compound  space group  system  method  remark  result
metallic silver (Ag)  #225  free-standing (111) nanofilm (thickness 1.42 nm), 6 ML, T = 300 K, I ∥ [12̄1]  RPBE on rescaled r²SCAN geometries  not checked against measurements  Sharvin conductance per unit width 15.5 G₀/nm; Sharvin conductance per unit area 0.826 ×10¹⁵ S/m²; bulk-normalized ballistic conductance per area 0.996; (σ/τ)/(σ/τ)_bulk at equal constant τ 0.973
elemental rhodium (Rh)  #225  free-standing (110) nanofilm (thickness 0.27 nm), 2 ML, T = 300 K, I ∥ [001]  DFT (r2SCAN)  not checked against measurements  width-normalised ballistic conductance for a chemical potential shift of -0.2 eV 4.38 G₀/nm; width-normalised ballistic conductance for a chemical potential shift of -0.1 eV 4.51 G₀/nm; width-normalised ballistic conductance for a chemical potential shift of +0.1 eV 5.60 G₀/nm; width-normalised ballistic conductance for a chemical potential shift of +0.2 eV 6.23 G₀/nm
wolfram (W)  #229  free-standing (110) nanofilm (thickness 0.45 nm), 2 ML, T = 300 K, I ∥ [001]  PBEsol on rescaled r²SCAN geometries  not checked against measurements  width-normalised ballistic conductance for a chemical potential shift of -0.2 eV 8.55 G₀/nm; width-normalised ballistic conductance for a chemical potential shift of -0.1 eV 9.31 G₀/nm; width-normalised ballistic conductance for a chemical potential shift of +0.1 eV 10.2 G₀/nm; width-normalised ballistic conductance for a chemical potential shift of +0.2 eV 9.56 G₀/nm
RuAl  Pm-3m  free-standing 0.42 nm thick (110) film, 2 atomic layers, 300 K, current along [001]  DFT (r2SCAN)  not checked against measurements  width-normalised ballistic conductance for a chemical potential shift of -0.2 eV 5.49 G₀/nm; width-normalised ballistic conductance for a chemical potential shift of -0.1 eV 5.43 G₀/nm; width-normalised ballistic conductance for a chemical potential shift of +0.1 eV 4.63 G₀/nm; width-normalised ballistic conductance for a chemical potential shift of +0.2 eV 4.38 G₀/nm
niobium monoarsenide (NbAs)  #109  free-standing (001) nanofilm (thickness 0.59 nm), 4 atomic planes, different top and bottom terminations (top: Nb), ordered array of 8.3 F adatoms per nm² on the upper surface, at 300 K, current flow in the poorer-conducting in-plane ⟨100⟩ direction  PBEsol + non-self-consistent spin-orbit coupling on rescaled r²SCAN geometries  not checked against measurements; functionals differ widely on its moments  width-normalised ballistic conductance for a chemical potential shift of -0.2 eV 2.55 G₀/nm; width-normalised ballistic conductance for a chemical potential shift of -0.1 eV 2.02 G₀/nm; width-normalised ballistic conductance for a chemical potential shift of +0.1 eV 2.53 G₀/nm; width-normalised ballistic conductance for a chemical potential shift of +0.2 eV 2.33 G₀/nm
elemental tantalum (Ta)  #229  free-standing (110) nanofilm (thickness 1.17 nm), slab of 5 atomic layers, ordered O adlayer (6.5 atoms/nm²) on the top surface, 300 K, transport along [11̄1̄]  PBEsol + non-self-consistent spin-orbit coupling on rescaled r²SCAN geometries  not checked against measurements  Sharvin conductance per unit width 15.1 G₀/nm; Sharvin conductance per unit area 1.01 ×10¹⁵ S/m²; bulk-normalized ballistic conductance per area 0.557; (σ/τ)/(σ/τ)_bulk at equal constant τ 0.306; G_bal/G_bal,clean along the same crystal direction 0.761
AlIr  #221  free-standing (110) nanofilm (thickness 1.91 nm), 9 ML, T = 300 K, I ∥ [11̄0]  RPBE on rescaled r²SCAN geometries  not checked against measurements  width-normalised ballistic conductance for a chemical potential shift of -0.2 eV 7.35 G₀/nm; width-normalised ballistic conductance for a chemical potential shift of -0.1 eV 7.02 G₀/nm; width-normalised ballistic conductance for a chemical potential shift of +0.1 eV 7.07 G₀/nm; width-normalised ballistic conductance for a chemical potential shift of +0.2 eV 7.71 G₀/nm
zirconium(III) nitride (ZrN)  #225  free-standing (100) nanofilm (thickness 1.83 nm), 8 ML, T = 300 K, I ∥ [011]  RPBE on rescaled r²SCAN geometries  not checked against measurements  width-normalised ballistic conductance for a chemical potential shift of -0.2 eV 22.4 G₀/nm; width-normalised ballistic conductance for a chemical potential shift of -0.1 eV 23.0 G₀/nm; width-normalised ballistic conductance for a chemical potential shift of +0.1 eV 24.3 G₀/nm; width-normalised ballistic conductance for a chemical potential shift of +0.2 eV 25.4 G₀/nm
nickel monoaluminide (NiAl)  #221  free-standing (110) nanofilm (thickness 1.21 nm), slab of 6 atomic layers, ordered O adlayer (8.6 atoms/nm²) on the top surface, 300 K, transport along [001]  DFT (r2SCAN)  not checked against measurements  width-normalised ballistic conductance for a chemical potential shift of -0.2 eV 12.3 G₀/nm; width-normalised ballistic conductance for a chemical potential shift of -0.1 eV 12.3 G₀/nm; width-normalised ballistic conductance for a chemical potential shift of +0.1 eV 11.9 G₀/nm; width-normalised ballistic conductance for a chemical potential shift of +0.2 eV 12.7 G₀/nm
molybdenum monophosphide (MoP)  #187  free-standing (0001) nanofilm (thickness 3.98 nm), 25 atomic layers, Mo-terminated on both sides, T = 300 K, transport along [112̄0]  PBEsol + non-self-consistent spin-orbit coupling on rescaled r²SCAN geometries  not checked against measurements  Sharvin conductance per unit width 30.7 G₀/nm; Sharvin conductance per unit area 0.603 ×10¹⁵ S/m²; bulk-normalized ballistic conductance per area 0.962; (σ/τ)/(σ/τ)_bulk at equal constant τ 0.729
platinum (Pt)  #225  free-standing (111) nanofilm (thickness 1.36 nm), 6 ML, T = 300 K, I ∥ [101̄]  RPBE on rescaled PBEsol geometries  not checked against measurements  Sharvin conductance per unit width 31.0 G₀/nm; Sharvin conductance per unit area 1.73 ×10¹⁵ S/m²; bulk-normalized ballistic conductance per area 0.863; (σ/τ)/(σ/τ)_bulk at equal constant τ 0.748
TaAs  I41md  free-standing 0.59 nm thick (001) film, 4 atomic layers, unlike faces with the top one Ta-terminated, 300 K, current along the less conductive in-plane <100> axis  RPBE on rescaled r²SCAN geometries  not checked against measurements  width-normalised ballistic conductance for a chemical potential shift of -0.2 eV 4.54 G₀/nm; width-normalised ballistic conductance for a chemical potential shift of -0.1 eV 3.73 G₀/nm; width-normalised ballistic conductance for a chemical potential shift of +0.1 eV 3.16 G₀/nm; width-normalised ballistic conductance for a chemical potential shift of +0.2 eV 3.46 G₀/nm
cobalt monosilicide (CoSi)  #198  free-standing (100) nanofilm (thickness 0.66 nm), 12 atomic planes, top and bottom Co/Si-terminated and truncated 0.87 Å above the next Co/Si plane, ordered H adatoms on the top face at a coverage of 5.2 nm⁻², 300 K, in-plane transport along the better-conducting <100> axis  DFT (r2SCAN)  not checked against measurements; magnetic here, unlike the bulk, perhaps spuriously  Sharvin conductance per unit width 2.35 G₀/nm; Sharvin conductance per unit area 0.277 ×10¹⁵ S/m²; bulk-normalized ballistic conductance per area 4.22; (σ/τ)/(σ/τ)_bulk at equal constant τ 7.09; majority-spin fraction of the ballistic conductance 66 %
Ru  P63/mmc  free-standing 2.99 nm thick (0001) film, 14 atomic layers, 300 K, current along [11-20]  PBEsol + non-self-consistent spin-orbit coupling on rescaled r²SCAN geometries  not checked against measurements  Sharvin conductance per unit width 57.5 G₀/nm; Sharvin conductance per unit area 1.50 ×10¹⁵ S/m²; bulk-normalized ballistic conductance per area 1.03; (σ/τ)/(σ/τ)_bulk at equal constant τ 0.924
columbium (Nb)  #229  free-standing (110) nanofilm (thickness 1.17 nm), 5 ML, T = 300 K, I ∥ [11̄1̄]  RPBE on rescaled r²SCAN geometries  not checked against measurements  Sharvin conductance per unit width 20.5 G₀/nm; Sharvin conductance per unit area 1.34 ×10¹⁵ S/m²; bulk-normalized ballistic conductance per area 0.732; (σ/τ)/(σ/τ)_bulk at equal constant τ 0.605
molybdenum (Mo)  #229  free-standing (111) nanofilm (thickness 1.82 nm), 20 ML, T = 300 K, I ∥ [12̄1]  PBEsol + non-self-consistent spin-orbit coupling on rescaled r²SCAN geometries  not checked against measurements  Sharvin conductance per unit width 9.17 G₀/nm; Sharvin conductance per unit area 0.393 ×10¹⁵ S/m²; bulk-normalized ballistic conductance per area 0.311; (σ/τ)/(σ/τ)_bulk at equal constant τ 0.132